Simulation summary

DFT (r2SCAN) gives NaGeCl<sub>3</sub> (R3c) (+0.75% biaxial strain in the (0001) plane) a strain normal to the (0001) plane of -0.668 %.